Simulation summary

Calculations on Y8C2Se3S (C2/m) with PET-OMAD-S (machine-learned potential) yield a polycrystalline shear wave velocity of 2.785 km/s and a Debye characteristic temperature from elastic data of 320.4 K.
Calculations on ruthenium at the iron position (Ru_{Fe}) (next to 6 Fe, 5 Mn and 3 Ni) in Mn3Fe3Ni (R3m) (substituted fraction x = 1/12) with PET-OMat-S (machine-learned potential) yield a ΔE_sub of 0.2 eV.
With DFT (PBEsol), we obtain for the neutral palladium self-interstitial (Pd_{i}) in CaSc2Pd2 (P4/mbm) (30 atoms per supercell) a density of states within about 0.4 eV of the Fermi energy of 0.797 states/eV per atom.
With r2SCAN meta-GGA, we obtain for Ti2IrAl8 (P4/mmm) a V/N of 16 Å³ per atom.
Calculations on nitrogen at the carbon position (N_{C}) (site 8 of 8) in ordered Hf0.5Ti0.5C (R3m) (12.5% N doping) with optB88-vdW yield a density of states within about 0.4 eV of the Fermi energy of 0.182 states/eV per atom.
Calculations on the (110) face of AgCu2 (I4/mmm) (7.7 Å slab) with DFT (PBEsol) yield an E_vac − EF of 4.5 eV.
Calculations on Ba4CuAgO8 (Cmmm) with MACE-MPA-0 (machine-learned potential) yield an E_form of -1.8 eV atom⁻¹.
With r2SCAN meta-GGA, we obtain for YFe4P10Se2 (Imm2) (dopants on nearby sites) a closest separation of the Se atom pair of 2.461 Å.
With PBEsol+DMFT, we obtain for the (110) face of Mn2Ag2AsS6 (C2/m) (5.1 Å slab) (remark: not the ground state) a maximum dynamically screened moment of a d shell in the paramagnetic state of 3.766 μB and a maximum instantaneous local moment of a d shell of 3.911 μB.
With DFT-LDA, we obtain for sulfur at the vanadium position (S_{V}) (site 2 of 3) in Ba5V5O14 (P-3m1) (substituted fraction x = 1/5) (remark: doubtful: it includes the strain energy of another functional's geometry) a ΔE_sub of 6.4 eV.
With r2SCAN-L, we obtain for Ti4IrAg (P4/mmm) a V/N of 16 Å³ per atom.
Calculations on Ti4C3Bi (R-3m) with DFT (PBEsol) (remark: doubtful: the cell is unstable against strain in DFT) yield a c11 of 335.4 GPa, a c12 of 124.7 GPa, a c13 of 79.47 GPa, a c33 of 222.9 GPa and a c44 of -75.69 GPa.